[binary-encounter-Bethe (BEB) theory on Hartree-Fock orbitals with an ωB97M-V threshold] gaseous In(MeCp)Me2, name: dimethyl(methylcyclopentadienyl)indium (remark: this method missed its lab check): total electron-impact ionization cross section at the peak = 23.9 Å²
[binary-encounter-Bethe (BEB) theory on G0W0 levels//ωB97X-D3(BJ)] gaseous IF3, name: iodine trifluoride (remark: this method missed its lab check): total electron-impact ionization cross section at the peak = 7.73 Å²